Q: What does r²SCAN give for Cs2LaBiS4 (P2/m)?
A: The energy of formation is -1.56 eV/atom.